| formula | symmetry | case | functional | near-Fermi-level density of states (DOS, window half-width ≈ 0.2 eV) [states/eV per atom] | average electron speed at the Fermi level [10⁵ m/s] | spin polarisation of the electronic states near the Fermi level [%] | largest local spin magnetic moment μ_spin [μB] | strain energy per atom [meV per atom] | average in-plane stress (σxx + σyy)/2 (tensile > 0) [GPa] | experimental value |
|---|---|---|---|---|---|---|---|---|---|---|
| Heusler MnCo₂Si | Fm3̄m | +2% biaxial strain in the (111) plane, other dimensions held | PBEsol | 0.313 | 5.051 | 99.10 | 2.979 | 14.90 | 10.63 | unstrained MnCo2Si (L21, Fm-3m): ordered moment 3.6 μB (for Mn) |